Calculated properties

According to HSE06 + transition-state theory with r2SCAN prefactors, oxygen vacancy in amorphous Ga–Zn–O (Ga:Zn = 1:5) (sample #6, 150 atoms) (remark: a learned potential made the glass; not checked against measurements; corrected for the glass's own relaxation) has a base-10 logarithm of the defect diffusivity in cm²/s at 100 °C in the +2 charge state of -21.8, a base-10 logarithm of the defect diffusivity in cm²/s at 200 °C in the +2 charge state of -17.0, a base-10 logarithm of the defect diffusivity in cm²/s at 300 °C in the +2 charge state of -13.9 and a base-10 logarithm of the defect diffusivity in cm²/s at 400 °C in the +2 charge state of -11.7.